First-principles data

We ran r2SCAN meta-GGA on LuBiO4 (I41/a, No. 88) and found that its Bader partial charge averaged over Lu sites is 2.28 e, its Bader partial charge averaged over Bi sites is 2.54 e and its Bader partial charge averaged over O sites is -1.20 e.

We ran r2SCAN shifted to the HSE06 gap+SOC on Rb2ICl (R-3m) and found that its ordinary-ray index of refraction at a wavelength of 589 nm is 1.67 and its RI at 589 nm (along c) is 1.68.

We ran r2SCAN+U on AcCdCr2O8 (I-4m2, No. 119) and found that its energy above the ground-state hull is 70 meV/atom, its density is 5.27 g/cm^3 and its DFT+SOC formation energy is -2.160 eV atom⁻¹.

When VPd2Pt3 (P21/m, No. 11) is calculated with r2SCAN meta-GGA, the shear modulus μ is 91.3 GPa, the tensile modulus is 242 GPa, the transverse contraction ratio is 0.32, the density is 15.9 g/cm^3, the inverse volume compressibility is 227 GPa and the Ranganathan–Ostoja-Starzewski anisotropy index is 0.54.

We ran r2SCAN meta-GGA on CaIrPtGe2 (I-4m2) and found that its ρλ along the worst axis is 19.8 ×10⁻¹⁶ Ω m².

We ran r2SCAN+U on Ca2InMoO6 (C2/m) and found that its m_e* is 1.10 m_0.

We ran r2SCAN+U on BaMoF7 (P21/m, No. 11) and found that its Bader partial charge averaged over Ba sites is 1.80 e, its Bader partial charge averaged over Mo sites is 2.99 e and its Bader partial charge averaged over F sites is -0.68 e.

We ran r2SCAN shifted to the HSE06 gap+SOC on BiGaAlSe4 (P4/nnc, No. 126) and found that its ordinary-ray index of refraction at a wavelength of 589 nm is 3.50 and its RI at 589 nm (along c) is 3.24.

When Tl5Se2I (I4/mcm, No. 140) is calculated with r2SCAN+rVV10, the bulk modulus divided by modulus of rigidity is 2.10, the P-wave velocity V_P is 2.17 km s⁻¹, the v_t is 1.17 km s⁻¹, the mean sound velocity v_m is 1.31 km s⁻¹, the Debye characteristic temperature is 123 K and the amorphous limit of the lattice thermal conductivity is 0.25 W/m·K.

We ran r2SCAN meta-GGA on BiMg2IrO8 (Cmmm) and found that its ρλ along the worst axis is 151 ×10⁻¹⁶ Ω m².

We ran r2SCAN meta-GGA on Ca5Pd2In (I4/mcm, No. 140) and found that its imaginary part of the interband dielectric function at 0.5 eV is 65, its imaginary part of the interband dielectric function at 0.75 eV is 44, its imaginary part of the interband dielectric function at 1 eV is 35, its imaginary part of the interband dielectric function at 1.25 eV is 33, its imaginary part of the interband dielectric function at 1.5 eV is 24 and its imaginary part of the interband dielectric function at 2 eV is 11.

We ran r2SCAN+U on Mg2CoO4 (Fd-3m, No. 227) and found that its nearest-neighbour Co–O distance is 1.82 angstrom and its nearest-neighbour Mg–O distance is 2.07 angstrom.